Computed values

formula	space group	system	method	min. C-C distance at max. stress (neighbors defined at zero strain) [Å]	longest C–C bond length at peak stress (bonds as defined in the unstrained crystal) [Å]
C	Fd-3m	in shear on (111) along [11-2], other stresses relaxed	DFT (r2SCAN)	1.49	1.69